First-principles data

bare a-InGaZnO4 surface, Cl atom (bonded to B, and to Ga of the surface) of intact adsorbed BCl3, coverage 0.86 per nm²
functional: HSE06 ΔSCF on r2SCAN+rVV10 geometries
remark: its lab check passed, but had no case like this; one small patch, and a learned potential made the glass; partly dissociated, with a bond stretched by over 18%; at best metastable, as a reacted form is lower
Cl 2p3/2 core-electron binding energy (CEBE) from the adsorbate-free substrate's vacuum level on a scale anchored to one measured line: 205.30 eV